Within HSE06 on r2SCAN geometries, a recoiling C atom in SiC (space group F-43m) (bonded to 4 Si, 184-atom cell at 0 K, kicked along [0.32 -0.48 1], 26° from pointing at a bonded neighbour, on a line that passes 0.8 Å from the Si atom 1.7 Å ahead, one trajectory after a recoil of 39.1 eV) (remark: not checked against measurements) is found to have an energy stored in the relaxed damage of 11.65 eV.